First-principles data

A surface Hf atom (bonded to 6 O, and to O of the adsorbate; 1.9 Å below the adsorbate-free surface's top heavy atom; one of 2 alike) beside intact adsorbed MeSO3H on hydroxylated monoclinic HfO2(-111) surface (2.3 terminal OH/nm², 2.3 bridging OH/nm²) (surface coverage 0.76 nm⁻²) was studied in r²SCAN ΔSCF on r²SCAN+rVV10 geometries (remark: its lab check passed, but had no case like this; at best metastable, as a reacted form is lower; less sure for a transition metal in a compound), where its Hf 4f7/2 CLS relative to the substrate component equals 0.23 eV, its initial-state component of the Hf 4f7/2 binding energy shift with respect to the substrate line equals 0.16 eV and its ΔBE_final(Hf 4f7/2) vs. substrate peak equals 0.07 eV.

wurtzite GaN with Sc on 33.3% of the cation sites ((0001) film at +1% biaxial strain, one quasi-random Ga32Sc16N48 cell, uniform polarization reversal through the layered hexagonal structure) was studied in r²SCAN+rVV10 (remark: not checked against measurements), where its energy barrier for polarization reversal equals 265.6 meV per formula unit and its E_reversed − E_initial (dopants fixed in place) equals 0.7 meV per formula unit.

The reaction [C2H3O2]* + Ru(cymene)(chd) → [C2H3O2]Ru(cymene)* + chd (Ru(cymene)(chd) = (1,3-cyclohexadiene)(p-cymene)ruthenium) at a full inhibitor layer of acetic acid (bound by AcOH → C2H3O2* + ½ H2; 7.6 per nm²), less one molecule per cell, on Ru (0001), bare (10 Pa gas pressure, 1.57 nm² cell) was studied in transition-state theory on optB88-vdW//r²SCAN+rVV10 (remark: not checked against measurements; a spectator ligand has slipped on or left its metal; an unconfirmed saddle; with estimated vibrations), where its log10(net TOF / s⁻¹) at 150 °C, without competing reactions equals -27.4, its log10(net TOF / s⁻¹) at 250 °C, without competing reactions equals -22.2 and its log10(net TOF / s⁻¹) at 350 °C, without competing reactions equals -18.7.

One NO molecule in densified non-crystalline SiO2 was studied in rev-vdW-DF2 on r²SCAN+rVV10 geometries (remark: not checked against measurements; the glass is a bond-switching model; the search can miss sites where the gas takes an electron or reacts; in some cells a lower path may be missing), where its median permeation barrier over 5 cells (highest point on the lowest-barrier path through the glass, relative to the free gas) equals 1.64 eV and its 5-cell median of the bottleneck energy on the easiest diffusion path through the glass, relative to the most stable site equals 1.71 eV.

Within DFT-r2SCAN, a Zn atom (bonded to 4 O; 3.82 Å from the defect) at an O vacancy (charge +2; the missing O was bonded to 2 In and 1 Ga; nearest metals Ga at 1.9 Å, In at 2.4 Å, In at 2.6 Å, Ga at 3.5 Å and Ga at 3.5 Å) in a-InGaZnO4 model prepared by cooling at 270 K/ps (remark: not checked against measurements; a learned potential made the glass; without the cell's charged background, about 0.2 eV higher per unit of positive charge; with the core hole its sign may differ) is found to have a Zn 1s BE shift (initial state only) vs. mean Zn BE of the defect-free film of 0.45 eV and a Zn 1s binding energy shift in the initial-state approximation, relative to the same atom without the defect of 0.19 eV.

Within r²SCAN+rVV10 with HSE06 band edges, a Mn interstitial defect (Mn_i) in molybdenite (molybdenum(IV) sulfide) (P63/mmc) (remark: a lower state may be missing; a charge may not be stable; such peaks were too low in GaN) is found to have a free-to-bound emission peak (radiative hole capture, initial q = +1) of 1.16 eV.

Within DFT-r2SCAN, vacancy-assisted Ti migration in nickel monoaluminide (NiAl) (Pm-3m) (on the Ni sublattice, in a pair with one Ni vacancy) (remark: this method missed its lab check; an upper bound) is found to have an E_a for diffusion at constant c_v of 2.72 eV.

Within r²SCAN-D4//ωB97X-D3(BJ), the gas-phase dissociative ionization e⁻ + SiH3(vinyl) → SiH3⁺ + C2H3 + 2 e⁻ (remark: not checked against measurements) is found to have a 0 K thermochemical threshold energy of 12.09 eV.

the oxidative addition reaction [Ir(cod)(acac)] + Si2H6 → [Ir(SiH3)2(cod)(acac)] in the gas phase (acac: acetylacetonate, cod: 1,5-cyclooctadiene) was studied in transition-state theory with Eckart tunneling on PW6B95-D3(BJ)//ωB97X-D3(BJ) (remark: the same calculation in ωB97M-V missed its lab check on rates; may be far slower at low pressure), where its log₁₀ of the rate coefficient in cm³ molecule⁻¹ s⁻¹ at 100 °C in the high-pressure limit equals -20.3, its log₁₀ of the rate coefficient in cm³ molecule⁻¹ s⁻¹ at 200 °C in the high-pressure limit equals -19.2, its log₁₀ of the rate coefficient in cm³ molecule⁻¹ s⁻¹ at 300 °C in the high-pressure limit equals -18.5 and its log₁₀ of the rate coefficient in cm³ molecule⁻¹ s⁻¹ at 400 °C in the high-pressure limit equals -18.0.

Interstitial Na in C (Fd-3m) (in the lowest form on its migration path) was studied in DFT-HSE06 (remark: the same calculation in r2SCAN missed its lab check), where its diagonal component of the isotropic elastic dipole tensor, P_11 = P_22 = P_33 (charge state +1, E_F at VBM, positive for lattice expansion) equals 39.7 eV.

Within r²SCAN+rVV10, a bilayer of WSSe (S-W-Se from the bottom) in AbA BaB stacking (sites labeled bottom to top, uppercase for anions and lowercase for cations) (remark: not checked against measurements) is found to have a valence band edge E_v at the zone centre relative to the vacuum above the top surface of -4.537 eV, a share of the VBM partial charge density in layer 1 from the bottom of 83 %, a share of the VBM partial charge density in layer 2 from the bottom of 17 %, a K-valley conduction band edge E_c relative to the vacuum level on the upper side of -3.466 eV, a layer 1 contribution to the CBM (layers counted from the bottom) of 0.00 % and a layer 2 contribution to the CBM (layers counted from the bottom) of 100 %.

Within DFT-HSE06, a Pt interstitial defect (Pt_i) in cubic yttrium(III) oxide (Ia-3) (using elemental reference phases for the atomic chemical potentials) (remark: a lower state may be missing; a hybrid suits this metal reservoir poorly; not checked against measurements) is found to have a ΔE_f(q = -2) with the Fermi energy at the VBM of 11.87 eV and a ΔE_f(q = -3) with the Fermi energy at the VBM of 17.43 eV.

The reaction Ru(tmm)(CO)3 → Ru(tmm)(CO)2* + CO* (Ru(tmm)(CO)3 = tricarbonyl(trimethylenemethane)ruthenium) at a full inhibitor layer of iodoethane (bound by EtI → C2H5* + I*; 2.7 per nm²), less one molecule per cell, on bare Cu(111) (1.48 nm² cell) was studied in r²SCAN+rVV10 (remark: the inhibitors move aside, over an unknown barrier), where its Bader atomic charge of the Cu atom taking part in the reaction, at the transition state equals 0.12 e, its Bader atomic charge of the Ru atom taking part in the reaction, at the transition state equals 0.71 e and its Bader atomic charge of the C atom taking part in the reaction, at the transition state equals 0.72 e.

the In-Sb hydrolysis step in acidic wet etching of InSb (modeled by the InCl2(H2O)-SbH2 cluster) with aqueous H3O⁺ (with 3 extra water molecules treated explicitly, 1 mol L⁻¹ etchant, via hydrolysis) was studied in r²SCAN-D4/SMD//B3LYP-D4 (remark: this method missed its lab check; the change with temperature is unreliable; the metal has fewer neighbors than in many solids, so may react far more easily than its film; the metal may hold too few waters; ωB97M-V's barriers on metals are below measured ones), where its lg(k/s⁻¹) per bond from Eyring theory at 80 °C and c(etchant) = 1 mol/L equals -3.8 and its lg(k/s⁻¹) per bond from Eyring theory at 160 °C and c(etchant) = 1 mol/L equals -2.6.

Within RPA+rSE@PBEsol//r²SCAN+rVV10, H2S adsorbed on β-Si3N4(0001) with 6.0 Si-H and 6.0 NH per nm² (coverage 0.67 per nm², intact) (remark: not checked against measurements) is found to have an E_ads (negative for stable adsorption) of -0.25 eV.

Within DFT (LDA), rutile-type TiO2 with 2 substitutional Al on the Ti sublattice and 1 vacancy on the O sublattice per 8-formula-unit cell (most stable candidate in the search, -1% biaxially strained (001) layer with Cm symmetry, rutile prototype axes with b ≥ a, monodomain at 0 K with no strain relaxation) (remark: the same calculation in r2SCAN+rVV10 missed its lab check; undoped rutile TiO2 comes out much too soft) is found to have an effective out-of-plane k value over ±1 MV/cm of 63.8, a field-induced polarization perpendicular to the film at 1 MV/cm, for the stiffer field polarity of 5.37 μC cm⁻² and an out-of-plane energy storage density at 1 MV/cm (stiffer polarity) of 2.63 J/cm³.

Within scalar-relativistic r²SCAN, an isolated pair of neutral Ni and Xe atoms (lowest electronic state found) is found to have a highest occupied orbital eigenvalue ε_H at 1.3 Å of -6.18 eV, a highest occupied orbital eigenvalue ε_H at 1.4 Å of -5.69 eV, a highest occupied orbital eigenvalue ε_H at 1.5 Å of -5.30 eV, a highest occupied orbital eigenvalue ε_H at 1.6 Å of -4.74 eV, a highest occupied orbital eigenvalue ε_H at 1.8 Å of -3.85 eV and a highest occupied orbital eigenvalue ε_H at 2 Å of -3.29 eV.

Within DFT-r2SCAN, an O atom (neighbours Zn at 1.97 Å (which has 4 O), In at 2.15 Å (4 O), In at 2.23 Å (6 O), Ga at 2.28 Å (5 O); 2.28 Å from the defect) at an O vacancy (charge +1; the missing O was bonded to 1 In and 2 Zn; nearest metals Zn at 1.8 Å, In at 1.8 Å, Zn at 1.9 Å, Ga at 3.5 Å and Ga at 3.7 Å) in amorphous InGaZnO_x (In/Ga/Zn molar ratio 1/2/1) (remark: not checked against measurements; a learned potential made the glass; this form is never the stable one in HSE06) is found to have a ¹⁷O a_iso of -87.0 MHz, an oxygen-17 principal hyperfine parameter A of smallest magnitude of -71.0 MHz, a principal value of A(¹⁷O) with the second-largest magnitude of -72.0 MHz and a ¹⁷O hyperfine tensor eigenvalue of greatest magnitude of -119 MHz.

Within RPBE//rev-vdW-DF2, CH2CHCCH2(ads) → CH2CHCCH(ads) + H(ads) on the Mo(110) surface is found to have an E_a from the adsorbed reactant of 0.31 eV.

Zn(hfac) adsorbed on Rh(111) (hfac: hexafluoroacetylacetonate) was studied in r²SCAN+rVV10//rev-vdW-DF2 (remark: the same calculation in rev-vdW-DF2 missed its lab check; the slab's lower magnetic state isn't used), where its ΔE_f (vs. Zn(s), H2O(g), CH4(g), HF(g), H2(g)) equals 7.84 eV.

Within harmonic transition-state theory on rev-vdW-DF2, the reaction SiH3Cl* → SiH3* + Cl* on Si-terminated NiSi2(111) precovered with 3.3 (EtCp) per nm² (1.54 nm² cell) (remark: this method missed its lab check on clean surfaces' barriers; the layer has a lower arrangement that the search missed; the barrier may be too high, as the path starts above the reactants' lowest state; the surface itself rearranges; the search may have missed a lower arrangement of the layer) is found to have a 200 °C forward rate constant, log10(k/s⁻¹) of -4.0, a 300 °C forward rate constant, log10(k/s⁻¹) of -1.4, a 400 °C forward rate constant, log10(k/s⁻¹) of 0.5 and a log10(reaction probability per collision from the gas) at 300 °C, site blocking by the layer ignored of -14.3.

Within r²SCAN+rVV10, H2O on clean AlN(10-10) (coverage 1.08 per nm², reacted: split into OH (on Al) and H (on N), 1 O-H bond opened) is found to have a shortest O(adsorbate)-Al(surface) bond length of 1.72 Å and a shortest H(adsorbate)-N(surface) bond length of 1.02 Å.

cluster of 5 Pt atoms on Al(111) (most stable configuration found, no reaction with the surface) was studied in DFT-PBEsol (remark: the same calculation in r2SCAN+rVV10 missed its lab check; a larger cell may hold a lower, longer shape; rests on an intact structure that is metastable against reacting with the surface), where its average adatom–adatom binding energy per atom of the cluster, isolated-adatom reference (positive = attractive) equals 0.19 eV, its energy per atom above the bulk-metal reference equals -0.50 eV and its energy cost of dividing into two surface-bound clusters with 3 and 2 atoms equals 0.06 eV.

An O atom (bonded to 1 In, 2 Ga and 1 Zn; 3.52 Å from the defect) at interstitial H (charge +1; as a hydroxyl; nearest metals Ga at 2.4 Å, Zn at 2.6 Å, In at 2.7 Å, Ga at 2.8 Å and In at 2.9 Å) in amorphous InGaZnO_x (In/Ga/Zn molar ratio 2/2/1) was studied in HSE06 on r²SCAN geometries (remark: such values missed their lab check; a learned potential made the glass), where its ¹⁷O quadrupolar coupling constant C_Q equals -2.54 MHz.

t-phase ZrO2 (P42/nmc) with 18.8% Bi (cation-site basis) and 4.69% compensating O vacancies (O-site basis) (fully relaxed Zr26Bi6O61 supercell, one special quasi-random structure) was studied in r²SCAN+rVV10 (remark: not checked against measurements; the cell is held, and may deform if free), where its mean high-frequency relative permittivity equals 5.38.

Within r²SCAN+rVV10 on r²SCAN geometries, an excess Ga atom dissolved in OSG (SiCOH) with 1 methyl : 3 Si (mean over the most stable site of each cell) (remark: not checked against measurements; the glass is a bond-switching model; inside a band) is found to have a charge-state transition level (2+/+) referenced to the VBM of -0.10 eV.

Within ωB97M-V/SMD//B3LYP-D4, the second transition state in the aqueous cleavage of the Si-Si bond of Si(OSiH3)3-SiH3 (a cluster model of silicon under its native oxide) by OH⁻ (3 further explicit waters, etchant at 1 mol/L, associative path; at this point: Si-Si breaks) is found to have a Si–Si(leaving group) Wiberg bond index of 0.32, an IAO partial charge of the central Si of 1.80 e and an intrinsic atomic orbital (IAO) charge of the departing silicon of -0.17 e.

Within B2GP-PLYP-D3(BJ)//ωB97X-D3(BJ), the electron-attachment-induced cleavage of vapor-phase SiBrI3 into neutral SiI3 and the atomic bromine anion (remark: not checked against measurements) is found to have a 0 K thermochemical threshold energy of 0.29 eV.

Within harmonic transition-state theory on RPBE//rev-vdW-DF2, the reaction CNH* → NH* + C* on Mo/Si-terminated tetragonal MoSi2(110) is found to have a 200 °C forward rate constant, log10(k/s⁻¹) of -0.1, a 300 °C forward rate constant, log10(k/s⁻¹) of 2.2, a 400 °C forward rate constant, log10(k/s⁻¹) of 3.9 and a log10 of the site-normalized backward rate constant in s⁻¹ at unit coverages, 300 °C of -6.2.

A substitutional Ta dopant (TaSi) in diamond cubic silicon (Fd-3m) (charge -1, spin 1, about Td symmetry, nucleus: Si with 3 Si at 2.34 Å and 1 Ta at 2.49 Å, 2.49 Å from the atom with the most spin, mean of 4 alike) was studied in DFT-HSE06 (remark: the isotropic part lacks core polarization), where its smallest-magnitude principal value of the ²⁹Si hyperfine tensor equals 27.9 MHz, its median-magnitude eigenvalue of A(²⁹Si) equals 27.9 MHz and its ²⁹Si A-tensor eigenvalue of greatest magnitude equals 29.7 MHz.

subsurface interstitial O under the Ru/Si-terminated CsCl-type RuSi(110) surface (1.4 O nm⁻², minimum-energy subsurface site no deeper than 2.15 Å) was studied in rev-vdW-DF2, where its frequency ν of the softest of the three localized O modes with the host held fixed equals 405 cm⁻¹, its median of the three oxygen vibration frequencies in the rigid-lattice approximation equals 431 cm⁻¹ and its O vibrational frequency (highest of three modes, frozen lattice) equals 540 cm⁻¹.

A Zn atom (bonded to 4 O; 3.79 Å from the defect) at interstitial H (charge -1; as a hydroxyl; nearest metals Zn at 2.3 Å, Zn at 2.4 Å, Ga at 2.4 Å, Zn at 2.7 Å and Zn at 2.9 Å) in amorphous In-Ga-Zn oxide (In:Ga:Zn = 1:3:6) was studied in LAK on r²SCAN geometries (remark: such values missed their lab check; a learned potential made the glass; metals trap two of the electrons, and in HSE06 such forms are almost never as stable as charge +1), where its nuclear quadrupole coupling constant C_Q of ⁶⁷Zn equals 23.9 MHz.